At the ωB97M-V//ωB97X-D3(BJ) level, the Sn(OH) + F⁻ channel of DEA to gaseous SnF(OH) (remark: not checked against measurements) shows a thermochemical threshold at 0 K of 1.98 eV.